Formula, Space group, Method, Energy relative to the Pn-3m phase [meV/atom]
Cu2O, No. 63, PBEsol, 95.28